Simulation summary

PrBiO3 [Pnma] by HSE06 hybrid DFT (remark: 4f levels left out) => theoretical band gap 3.78 eV